Calculated properties

compound; space group; theory; remark; result
SnAg2MgSSe3; Cm; GGA-PBEsol; -; lowest q = 0 optical phonon frequency ν_opt (minus sign if imaginary) 31.91 cm-1
PdNb2; I4/mcm; GGA-PBEsol; without LO-TO splitting; ω_max(Γ) 308 cm-1